[WC] β-silicon nitride, Ir on the Si site (Ir_Si), 1 in every 18 substituted: M_tot per cell = 1 Bohr magnetons, max. atomic spin moment m_s = 0.394 Bohr magnetons
[BEEF-vdW] Ta4GeSi, (101)-oriented slab, approximately 8 Å thick: DOS near E_F (about ±0.2 eV) = 0.817 states/eV per atom
[BEEF-vdW] YbCsI3(1 0 0) surface (Pnma, #62), slab thickness = 8.6 Å (remark: 4f levels left out): IP = 6.3 eV
[r2SCAN+rVV10] Fe5Al (C2/m), Pt substituting for Fe (next to 8 Fe), 1 in 20: DOS near E_F (about ±0.4 eV) = 0.565 states/eV per atom, spin polarisation near the Fermi level = -39.96 %, M_tot per cell = 49.99 Bohr magnetons, max. atomic spin moment m_s = 2.863 Bohr magnetons
[PET-MAD-S 1.6 (machine-learned potential)] SnTa8(1 0 0) surface (I4/mmm, #139), slab thickness = 9.8 Å: specific surface energy = 3.2 J m⁻²
[rMS-RPBEl] NaAuSe2 (P21/c), (010) surface, 12.5 Å film: IP = 4.8 eV
[HSE] Au2BaSi(1 1 0) surface (I4_1/amd, #141), slab thickness = 3.8 Å: CBM depth below vacuum = 3.1 eV
[r2SCAN+D3(BJ)] VSeSH (Pm, #6): heat of formation = -0.7 eV/atom
[LDA] Pb4S3Se(0 0 1) surface (P2_1/m, #11), slab thickness = 11.9 Å: IP = 4.7 eV
[r2SCAN+D3(BJ)-ATM] Zn2Rh2Sr (I4/mmm, #139): heat of formation = -0.3 eV/atom
[MACE-MPA-0 (machine-learned potential)] InGaAl5P7 (R3m), neutral Al vacancy (site 2 of 5), 42-atom cell, from the pure elements: ΔE_f = 2.7 eV
[HSE12s] rubidium tetrachlorochromate(II) (I4/mmm, #139), (1 0 0) surface, slab thickness = 12.4 Å: IP = 3.8 eV
[PET-OMat-S (machine-learned potential)] Mg2Cd2AsSe2I (P1): VRH shear modulus G = 13.65 GPa, Young's modulus (Voigt–Reuss–Hill average) = 36.23 GPa, frequency of the highest optical mode at Γ in the computed cell = 294.1 1/cm, alloy formation enthalpy from the I-4 parent compounds Cd4AsSe2I and Mg4AsSe2I = -8.195 meV atom⁻¹, Hill-averaged Poisson ratio = 0.327, speed of sound (longitudinal, polycrystalline) = 3.534 km/s
[r2SCAN+SOC] RhZrMg(0 1 0) surface (Pnma, #62), slab thickness = 9.4 Å: DOS near E_F (about ±0.2 eV) = 0.569 states/eV per atom
[rev-vdW-DF2] gallium dibromide, (001)-oriented slab, approximately 10 Å thick, with I on the outermost Br sites: CBM depth below vacuum = 3.9 eV
[GGA-PBEsol] Ga2ZnMn (P4/mmm, #123), Fe on the Mn site (Fe_Mn), 1 in every 8 substituted: a = 3.850 Å, lattice parameter c = 3.729 Å, mean distance between the dopant and its 12 nearest neighbours = 2.681 Å, volume change per atom = -0.432 %
[r2SCAN+D3(BJ)-ATM] RhPdCuIn (F-43m), Ru substituting for Rh, 1 in 8 (remark: doubtful): energy of substitution = 1.4 eV
[r²SCAN] Al2Co3W(1 1 0) surface (P4/mmm, #123), slab thickness = 3.9 Å: DOS near E_F (about ±0.2 eV) = 0.403 states/eV per atom, spin polarisation near the Fermi level = 3.04 %, max. atomic spin moment m_s = 1.704 Bohr magnetons
[HSE] MnRaSbF(1 0 0) surface (P4/nmm, #129), slab thickness = 9.0 Å (remark: not the ground state; doubtful: it includes the strain energy of another functional's geometry): specific surface energy = 1.0 J m⁻²
[LDA] CoAl2Si2 (C2/m), (010) surface, 7.3 Å film: theoretical E_gap = 0.0 eV
[GGA-PBEsol] Sb2Te2SeS (P-1, #2): bulk modulus B = 22 GPa
[r²SCAN] Ga3InSe3S, neutral Ga antisite on the In site (Ga_In) in a sheet, vs. pure elements, 32 atoms/cell: ΔE_f = -0.3 eV
[BEEF-vdW] NaLi2CoF6 (R3): max. atomic spin moment m_s = 3.105 Bohr magnetons
[vdW-DF3-opt2] PtMo4Ta5(1 1 0) surface (P4/mmm, #123), slab thickness = 9.1 Å: theoretical E_gap = 0.0 eV